At the r²SCAN-D4//ωB97X-D3(BJ) level, the gas-phase dissociative ionization e⁻ + MoO2Cl2(OMe2) → MoO2Cl2⁺ + Me2O + 2 e⁻ (remark: not checked against measurements) shows a reaction threshold energy from thermochemistry at 0 K of 11.81 eV.

At the B2GP-PLYP-D3(BJ)//ωB97X-D3(BJ) level, the gas-phase dissociative electron attachment e⁻ + GeCl3(Me-amd) → GeCl3⁻ + Me-amd (Me-amd: N,N'-dimethylacetamidinato) (remark: not checked against measurements) shows a reaction threshold energy from thermochemistry at 0 K of -0.26 eV.

At the PBE0-D3(BJ)//ωB97X-D3(BJ) level, the gas-phase dissociative electron attachment e⁻ + C3H8 → C2H5 + CH3⁻ (parent molecule: propane) (remark: not checked against measurements) shows a reaction threshold energy from thermochemistry at 0 K of 3.73 eV.

At the PBE0-D3(BJ)//ωB97X-D3(BJ) level, the gas-phase dissociative ionization e⁻ + AlMe3(PH3) → AlMe3 + PH3⁺ + 2 e⁻ (remark: not checked against measurements) shows a reaction threshold energy from thermochemistry at 0 K of 10.19 eV.